1. T-phase (P4mm) PbTiO3 (001) layer between two grounded Rh (001) contacts, 16 cation planes thick, ending in TiO2 below and PbO above, fcc Rh strained to fit the film, abrupt single-domain model, polarized toward the top interface, at the interface that the polarization points away from: r2SCAN+rVV10 (remark: not checked against measurements) areal density of O(film)–Rh(electrode) contacts 13.3 per nm², minimum distance between O in the film and Rh in the electrode 2.01 Å, average O(film)–Rh(electrode) contact distance 2.01 Å, areal density of Ti(film)–Rh(electrode) contacts 26.6 per nm², minimum distance between Ti in the film and Rh in the electrode 3.03 Å, average Ti(film)–Rh(electrode) contact distance 3.03 Å